{"compound": "CaCoSi (calcium cobalt silicide)", "space_group": "P4/nmm", "method": "r2SCAN+rVV10", "wavelength of the dip in R(λ) [nm]": 450, "reflectivity at the dip [%]": 31}
{"compound": "Sc4Co3Ni", "space_group": "P4/mmm", "method": "r²SCAN", "wavelength of the dip in R(λ) [nm]": 560, "reflectivity at the dip [%]": 43}